First-principles data

Formula	Space group	Case	Method	Remark	Result
Ga3Se4	R-3m	-	r2SCAN+rVV10	-	ΔHf -0.54 eV/atom
Ag2FeSnSe4	I-4	(112) surface	DFT (r2SCAN)	may be polar	γ_surf 0.36 J m⁻²
Ba4LaO5	I4	-	r2SCAN+rVV10	-	V/N 20.0 Å³ per atom
disodium sulfite	P-3	-	r2SCAN+rVV10	-	magnetic moment per atom 0.00 Bohr magnetons per atom
Eu4In2N	I4_1/amd	neutral missing N atom, N-rich chemical potentials	DFT (r2SCAN)	-	formation energy E_f 2.57 eV
HgZnSe2	I-42d	-	DFT (r2SCAN)	-	elongation of the equilibrium crystal shape 1.03; equilibrium crystal shape (ECS) flatness 1; percentage of total facet area from the dominant form in the equilibrium morphology 63 %; ⟨γ⟩_Wulff 0.297 J m⁻²; E_form (5 nm NP) -0.484 eV/atom; particle sphericity from the Wulff construction 0.92
B4C	Cm	Re on C's site	r2SCAN, against HSE06's band edges	-	defect donor level below the conduction band edge 2.23 eV; acceptor level position above Ev 1.93 eV; depth ΔE of the deepest defect level from the closer of Ec and Ev 1.87 eV
Pr7UN8	Fm-3m	-	r2SCAN+rVV10	4f moments left out	magnetic moment per atom 0.08 Bohr magnetons per atom
LaNi4Rh	Cmmm	-	DFT (r2SCAN)	-	V/N 14.7 Å³ per atom
WC-type MoN	P-6m2	(10-10) surface	DFT (r2SCAN)	-	γ_surf 1.72 J m⁻²
Mg2In2Se5	P-3m1	neutral Se vacancy, Se-rich	HSE06+D3	-	formation energy E_f 1.73 eV
Al23B50	P-1	-	DFT (r2SCAN)	-	shear modulus of elasticity 125 GPa; elastic modulus 308 GPa
La2GeS	R-3m	-	r2SCAN+rVV10	-	V/N 28.2 Å³ per atom
ErSF	P4/nmm	-	hybrid DFT (HSE06)	4f levels left out	calculated minimum direct energy gap 2.21 eV; calculated band gap including spin-orbit coupling 2.12 eV
Ru2B3	P6_3/mmc	(11-22)-oriented surface	DFT (r2SCAN)	-	γ_surf 2.97 J m⁻²
Sc4SeS2	Cmcm	(012) surface	r2SCAN+rVV10	-	γ_surf 1.08 J m⁻²